Calculated properties

## monoclinic K2Pb2Se2S [C2/m]
r2SCAN + SOC results
r2SCAN-calculated gap including spin-orbit effects: 0.69 eV

## trigonal actinium zinc manganese oxide (Ac3Zn2MnO9) [P-3m1]
HSE06 results
calculated VBM–CBM gap: 0.00 eV

## monoclinic Y-Mg-Ni compound Y3Mg3Ni2 [C2/m]
r²SCAN results
absorption cross section per unit volume of a small sphere in water from 400 to 700 nm: 20 μm²/μm³
absorption cross section per unit volume of a small sphere in water from 700 to 1350 nm: 7.1 μm²/μm³

## monoclinic C4H10N2S [P2_1/c]
r2SCAN+rVV10 results
shortest H–N bond length: 1.02 Å
shortest C–H bond length: 1.09 Å
shortest C–N bond length: 1.35 Å
shortest C–S bond length: 1.70 Å